transition-state theory on r2SCAN+rVV10 gives methylsilane adsorbed on non-crystalline HfO2 with 6.7 surface OH groups per square nanometer (1.19 nm² cell) (remark: not checked against measurements; one patch of a glass that a learned potential made) an activation energy of non-dissociative desorption at 250 °C (Arrhenius) of 0.48 eV, a log10 of the pre-exponential factor for molecular desorption in s⁻¹ at 250 °C of 15.6, a log10 k_des (k_des in s⁻¹) for desorption of the intact molecule at 150 °C of 9.8, a log10 k_des (k_des in s⁻¹) for desorption of the intact molecule at 250 °C of 11.0, a log10 k_des (k_des in s⁻¹) for desorption of the intact molecule at 350 °C of 11.7 and a log10 k_des (k_des in s⁻¹) for desorption of the intact molecule at 450 °C of 12.2.
transition-state theory on r2SCAN+rVV10 predicts that methylsilane adsorbed on non-crystalline Al2O3 with 7.2 surface OH groups per square nanometer (1.11 nm² cell) (remark: not checked against measurements; includes a surface proton's move; one patch of a glass that a learned potential made; the slab has a lower form) has an activation energy of non-dissociative desorption at 250 °C (Arrhenius) of 0.42 eV, a log10 of the pre-exponential factor for molecular desorption in s⁻¹ at 250 °C of 15.7, a log10 k_des (k_des in s⁻¹) for desorption of the intact molecule at 150 °C of 10.6, a log10 k_des (k_des in s⁻¹) for desorption of the intact molecule at 250 °C of 11.6, a log10 k_des (k_des in s⁻¹) for desorption of the intact molecule at 350 °C of 12.2 and a log10 k_des (k_des in s⁻¹) for desorption of the intact molecule at 450 °C of 12.7.
transition-state theory on r2SCAN+rVV10 predicts that WCl5 adsorbed on a full inhibitor layer of acetic acid (bound by AcOH → C2H3O2* + ½ H2; 7.4 per nm²), less one molecule per cell, on bare W(110) (1.48 nm² cell) (remark: not checked against measurements; each molecule is taken to wait as the bound ion; the adsorbed precursor is ionized, so this holds only at about one per cell; with estimated vibrations) has an activation energy of non-dissociative desorption at 400 °C (Arrhenius) of 1.35 eV, a log10 of the pre-exponential factor for molecular desorption in s⁻¹ at 400 °C of 17.0, a log10 k_des (k_des in s⁻¹) for desorption of the intact molecule at 250 °C of 4.0, a log10 k_des (k_des in s⁻¹) for desorption of the intact molecule at 400 °C of 6.9 and a log10 k_des (k_des in s⁻¹) for desorption of the intact molecule at 550 °C of 8.7.
transition-state theory on rev-vdW-DF2//r2SCAN+rVV10 predicts that MoCl5 adsorbed on a full inhibitor layer of bis(dimethylamino)dimethylsilane (bound by SiMe2(NMe2)2 + H* → SiC4H12N* + C2H7N; 1.9 per nm²) on disordered RuO2 layer on Ru(0001), with 3.8 OH per nm² (a model of ruthenium's native oxide) (1.57 nm² cell) (remark: not checked against measurements; its electronic state is in doubt; one patch of a glass that a learned potential made; the adsorbed precursor is ionized, so this holds only at about one per cell; with estimated vibrations) has an activation energy of non-dissociative desorption at 400 °C (Arrhenius) of 0.66 eV, a log10 k_des (k_des in s⁻¹) for desorption of the intact molecule at 250 °C of 10.5, a log10 k_des (k_des in s⁻¹) for desorption of the intact molecule at 400 °C of 11.9 and a log10 k_des (k_des in s⁻¹) for desorption of the intact molecule at 550 °C of 12.8.
transition-state theory on ωB97M-V//r2SCAN+rVV10 gives tetrakis(ethylmethylamido)hafnium adsorbed on AlN(0001), with NH2 on three in four of the top Al atoms and NH3 on the rest (1.00 nm² cell) (remark: not checked against measurements; crowded by its periodic images; the polar slab has an unscreened field) an activation energy of non-dissociative desorption at 250 °C (Arrhenius) of 1.03 eV, a log10 k_des (k_des in s⁻¹) for desorption of the intact molecule at 150 °C of 7.6, a log10 k_des (k_des in s⁻¹) for desorption of the intact molecule at 250 °C of 10.0, a log10 k_des (k_des in s⁻¹) for desorption of the intact molecule at 350 °C of 11.5 and a log10 k_des (k_des in s⁻¹) for desorption of the intact molecule at 450 °C of 12.6.
transition-state theory on r2SCAN+rVV10 gives MoO2Cl2 adsorbed on a full inhibitor layer of 1,2,4-triazole (bound by triazole + NH2* → C2H2N3* + NH3; 3.4 per nm²) on amorphous Si3N4, surface groups: 4.3 NH2/nm² + 4.3 NH/nm² (1.16 nm² cell) (remark: not checked against measurements; one patch of a glass that a learned potential made; the slab has a lower form; with estimated vibrations) an activation energy of non-dissociative desorption at 400 °C (Arrhenius) of 1.26 eV, a log10 of the pre-exponential factor for molecular desorption in s⁻¹ at 400 °C of 17.7, a log10 k_des (k_des in s⁻¹) for desorption of the intact molecule at 250 °C of 5.6, a log10 k_des (k_des in s⁻¹) for desorption of the intact molecule at 400 °C of 8.3 and a log10 k_des (k_des in s⁻¹) for desorption of the intact molecule at 550 °C of 10.0.
transition-state theory on r2SCAN+rVV10 predicts that H2 adsorbed on amorphous SiO2 with 4.1 OH per nm², carrying the product of O-H* + MoCp2H2 → O-MoH(C5H5)2* + H2 (1.45 nm² cell) (remark: not checked against measurements; one patch of a glass that a learned potential made; the precursor's own reaction is doubtful; the slab has a lower form) has an activation energy of non-dissociative desorption at 250 °C (Arrhenius) of 0.04 eV, a log10 of the pre-exponential factor for molecular desorption in s⁻¹ at 250 °C of 13.1, a log10 k_des (k_des in s⁻¹) for desorption of the intact molecule at 150 °C of 12.6, a log10 k_des (k_des in s⁻¹) for desorption of the intact molecule at 250 °C of 12.7, a log10 k_des (k_des in s⁻¹) for desorption of the intact molecule at 350 °C of 12.7 and a log10 k_des (k_des in s⁻¹) for desorption of the intact molecule at 450 °C of 12.8.
transition-state theory on optB88-vdW//r2SCAN+rVV10 gives dichlorobis(cyclopentadienyl)hafnium adsorbed on a full inhibitor layer of butanethiol (bound by BuSH → C4H9S* + ½ H2; 5.7 per nm²), less one molecule per cell, on bare Ru(0001) (1.57 nm² cell) (remark: not checked against measurements; with estimated vibrations) an activation energy of non-dissociative desorption at 250 °C (Arrhenius) of 0.70 eV, a log10 k_des (k_des in s⁻¹) for desorption of the intact molecule at 150 °C of 9.2, a log10 k_des (k_des in s⁻¹) for desorption of the intact molecule at 250 °C of 10.9 and a log10 k_des (k_des in s⁻¹) for desorption of the intact molecule at 350 °C of 11.9.
transition-state theory on r2SCAN+rVV10 gives RuO4 adsorbed on a full inhibitor layer of butylphosphonic acid (bound by BuPO3H2 → PC4H10O3* + ½ H2; 5.6 per nm²) on clean TiN(100) surface (1.78 nm² cell) (remark: not checked against measurements; the adsorbed precursor is ionized, so this holds only at about one per cell; with estimated vibrations) an activation energy of non-dissociative desorption at 250 °C (Arrhenius) of 0.73 eV, a log10 of the pre-exponential factor for molecular desorption in s⁻¹ at 250 °C of 15.4, a log10 k_des (k_des in s⁻¹) for desorption of the intact molecule at 150 °C of 6.6, a log10 k_des (k_des in s⁻¹) for desorption of the intact molecule at 250 °C of 8.3 and a log10 k_des (k_des in s⁻¹) for desorption of the intact molecule at 350 °C of 9.4.
transition-state theory on rev-vdW-DF2//r2SCAN+rVV10 gives tetrakis(tert-butoxo)hafnium adsorbed on non-crystalline Ta2O5 with 4.7 surface OH groups per square nanometer (1.27 nm² cell) (remark: not checked against measurements; crowded by its periodic images; one patch of a glass that a learned potential made; the slab has a lower form) an activation energy of non-dissociative desorption at 250 °C (Arrhenius) of 1.90 eV, a log10 k_des (k_des in s⁻¹) for desorption of the intact molecule at 150 °C of -0.7, a log10 k_des (k_des in s⁻¹) for desorption of the intact molecule at 250 °C of 3.7, a log10 k_des (k_des in s⁻¹) for desorption of the intact molecule at 350 °C of 6.6 and a log10 k_des (k_des in s⁻¹) for desorption of the intact molecule at 450 °C of 8.7.
transition-state theory on r2SCAN+rVV10 gives MoO2Br2 adsorbed on a full inhibitor layer of acetic acid (bound by AcOH → C2H3O* + O* + ½ H2; 3.9 per nm²), less one molecule per cell, on clean Mo(110) (1.54 nm² cell) (remark: not checked against measurements; with estimated vibrations) an activation energy of non-dissociative desorption at 400 °C (Arrhenius) of 3.00 eV, a log10 of the pre-exponential factor for molecular desorption in s⁻¹ at 400 °C of 18.2, a log10 k_des (k_des in s⁻¹) for desorption of the intact molecule at 250 °C of -10.7, a log10 k_des (k_des in s⁻¹) for desorption of the intact molecule at 400 °C of -4.3 and a log10 k_des (k_des in s⁻¹) for desorption of the intact molecule at 550 °C of -0.2.
transition-state theory on optB88-vdW//r2SCAN+rVV10 gives HfI4 adsorbed on amorphous TiO2 with 4.1 OH per nm² (1.46 nm² cell) (remark: not checked against measurements; one patch of a glass that a learned potential made) an activation energy of non-dissociative desorption at 250 °C (Arrhenius) of 1.98 eV, a log10 k_des (k_des in s⁻¹) for desorption of the intact molecule at 150 °C of -5.0, a log10 k_des (k_des in s⁻¹) for desorption of the intact molecule at 250 °C of -0.5, a log10 k_des (k_des in s⁻¹) for desorption of the intact molecule at 350 °C of 2.6 and a log10 k_des (k_des in s⁻¹) for desorption of the intact molecule at 450 °C of 4.8.
transition-state theory on HSE06-D3(BJ)//r2SCAN+rVV10 gives tricarbonyl(trimethylenemethane)ruthenium adsorbed on a full inhibitor layer of (dimethylamino)trimethylsilane (bound by SiMe3(NMe2) + H* → SiC3H9* + C2H7N; 3.0 per nm²), less one molecule per cell, on hydroxylated m-ZrO2(-111) surface (4.5 bridging OH/nm²) (1.33 nm² cell) (remark: not checked against measurements; with estimated vibrations) an activation energy of non-dissociative desorption at 250 °C (Arrhenius) of 0.85 eV, a log10 k_des (k_des in s⁻¹) for desorption of the intact molecule at 150 °C of 7.3, a log10 k_des (k_des in s⁻¹) for desorption of the intact molecule at 250 °C of 9.3 and a log10 k_des (k_des in s⁻¹) for desorption of the intact molecule at 350 °C of 10.6.
transition-state theory on optB88-vdW//r2SCAN+rVV10 gives Si2H6 adsorbed on amorphous Si2N2O with 1.7 NH2, 3.4 OH and 3.4 NH per nm² (1.18 nm² cell) (remark: not checked against measurements; one patch of a glass that a learned potential made; the slab has a lower form) an activation energy of non-dissociative desorption at 250 °C (Arrhenius) of 0.46 eV, a log10 k_des (k_des in s⁻¹) for desorption of the intact molecule at 150 °C of 10.2, a log10 k_des (k_des in s⁻¹) for desorption of the intact molecule at 250 °C of 11.2, a log10 k_des (k_des in s⁻¹) for desorption of the intact molecule at 350 °C of 11.9 and a log10 k_des (k_des in s⁻¹) for desorption of the intact molecule at 450 °C of 12.4.
transition-state theory on r2SCAN+rVV10 predicts that bis(ethylcyclopentadienyl)ruthenium adsorbed on a full inhibitor layer of pyrrole (bound by pyrrole → C4H4N* + ½ H2; 4.0 per nm²) on clean Cu(111) (1.48 nm² cell) (remark: not checked against measurements; with estimated vibrations) has an activation energy of non-dissociative desorption at 250 °C (Arrhenius) of 0.90 eV, a log10 of the pre-exponential factor for molecular desorption in s⁻¹ at 250 °C of 18.2, a log10 k_des (k_des in s⁻¹) for desorption of the intact molecule at 150 °C of 7.5, a log10 k_des (k_des in s⁻¹) for desorption of the intact molecule at 250 °C of 9.6 and a log10 k_des (k_des in s⁻¹) for desorption of the intact molecule at 350 °C of 11.0.
transition-state theory on optB88-vdW//r2SCAN+rVV10 predicts that tricarbonyl(trimethylenemethane)ruthenium adsorbed on a full inhibitor layer of bis(dimethylamino)dimethylsilane (bound by SiMe2(NMe2)2 → SiC4H12N* + C2H6N*; 1.3 per nm²) on bare C54-TiSi2(001) (1.57 nm² cell) (remark: not checked against measurements; the slab has a lower form; with estimated vibrations) has an activation energy of non-dissociative desorption at 250 °C (Arrhenius) of 1.08 eV, a log10 k_des (k_des in s⁻¹) for desorption of the intact molecule at 150 °C of 6.4, a log10 k_des (k_des in s⁻¹) for desorption of the intact molecule at 250 °C of 8.8 and a log10 k_des (k_des in s⁻¹) for desorption of the intact molecule at 350 °C of 10.5.